amorphous SiO2 network averaging 1/6 OH group per Si atom (model stoichiometry Si36O75H6), one NO molecule, at one cell's bottleneck, in a ring of 10 Si and 10 O atoms, centred 2.34 Å from the nearest atom of the undisturbed glass, closest contact N to O 2.51 Å by r2SCAN+rVV10 (remark: the glass is a bond-switching model; the search can miss sites where the gas takes an electron or reacts) -> jump length across the barrier 3.0 angstrom, largest net host-atom displacement for the hop across the barrier 0.8 angstrom, energy barrier for that single jump from its higher-energy side at coarser settings 0.12 eV, single-hop migration barrier from the deeper site (coarser settings) 0.18 eV